Simulation summary

formula & symmetry & system & functional & substitution energy E$_{sub}$ [eV] \\
\hline
phi-AgIn2 & I4/mcm & As substituting for In, 1 in 16 & MACE-MPA-0 (machine-learned potential) & 0.35 \\